Calculated properties

Within r2SCAN+U, RbNa2NpI6 in R3 is found to have an avg. Bader vol. (Rb) of 30.7 Å3, an avg. Bader vol. (Na) of 10.8 Å3, an avg. Bader vol. (Np) of 24.1 Å3 and an avg. Bader vol. (I) of 58.5 Å3. BaAg2SnSe3S in P1 was studied in r2SCAN+rVV10, where its avg. Bader vol. (Ag) equals 22.4 Å3, its avg. Bader vol. (Ba) equals 27.4 Å3, its avg. Bader vol. (Sn) equals 19.0 Å3, its avg. Bader vol. (Se) equals 32.1 Å3 and its avg. Bader vol. (S) equals 28.8 Å3.